Calculated properties

- HfTiMnRh [P4mm, No. 99]: PBEsol stiffness matrix element C13 131.2 GPa, stiffness matrix element C33 348.6 GPa, stiffness matrix element C44 63.23 GPa, ν (Hill average) 0.322, speed of sound (longitudinal, polycrystalline) 5.305 km/s, vt (polycrystal) 2.716 km/s
- HfTa₂NbC₄ (112̄0) surface [R3m, No. 160], 7.9 Å film: HSE06 density of electronic states g(E) within roughly 0.2 eV on either side of the Fermi level 0.233 states/eV per atom
- FeIn₂Se₄ [I4̄, No. 82], copper substitutional on iron (Cu_Fe), 1 in 5: r2SCAN lattice parameter a 5.787 Å, unit-cell parameter c 11.51 Å, average distance from the dopant site to its 4 nearest neighbors 2.431 Å, lattice volume change on a per-atom basis -0.796 %
- Cr₄Ga (100) surface [I4/m, No. 87], 9.5 Å film: r2SCAN (remark: doubtful: the cells may be in different spin or electronic states, so their differences needn't come from the stated change) surface formation energy 0.90 J m⁻²
- LiTiP₂O₇ [P2₁, No. 4]: PBEsol largest local magnetic moment (spin contribution) 0.735 Bohr magnetons
- D019 WCo3 [P63/mmc], Ag substituting for W, 1 in 6: PBEsol density of electronic states g(E) within roughly 0.4 eV on either side of the Fermi level 1.053 states/eV per atom, near-EF spin polarization -20.95 %, total spin moment ms of the cell 10.09 Bohr magnetons, largest local magnetic moment (spin contribution) 0.833 Bohr magnetons
- CaRuCuSi₂ (100) surface [I4̄m2, No. 119], 11.9 Å film: HSE03 theoretical electronic band gap 0.00 eV
- CrCo₄Ga₃ [P4/mmm, No. 123]: r2SCAN+rVV10 density of electronic states g(E) within roughly 0.4 eV on either side of the Fermi level 0.470 states/eV per atom, near-EF spin polarization 45.66 %, largest local magnetic moment (spin contribution) 1.772 Bohr magnetons
- Hf₅Ga₆ [Cmmm, No. 65], neutral hafnium monovacancy (V_Hf) (site 2 of 3), 44-atom cell, Hf-rich: r2SCAN ΔEf 3.31 eV
- InSnI3 [C2/m], (110) surface, 12.9 Å film: HSE06 surface formation energy 0.08 J m⁻²
- Nb4Co3 [P6/mmm]: PET-OMat-S (machine-learned potential) E_form -0.12 eV/atom
- PtB [P3̄m1, No. 164]: MGGAC density of electronic states g(E) within roughly 0.2 eV on either side of the Fermi level 0.084 states/eV per atom
- Te₂SeO₇ [Pmn2₁, No. 31], 2D sheet, 2 layers: MS-B86bl valence band maximum below the vacuum level 8.05 eV
- Rh₂ZnGe [Fm3̄m, No. 225], neutral germanium monovacancy (V_Ge), 32-atom cell: r2SCAN+SOC density of electronic states g(E) within roughly 0.4 eV on either side of the Fermi level 0.238 states/eV per atom
- Y₃ScIr₄ (110) surface [P4/mmm, No. 123], 6.9 Å film: r2SCAN (remark: doubtful) density of electronic states g(E) within roughly 0.2 eV on either side of the Fermi level 0.587 states/eV per atom
- Zr₅In (100) surface [Cmmm, No. 65], 4.4 Å film: HSE06 electron work function 3.51 eV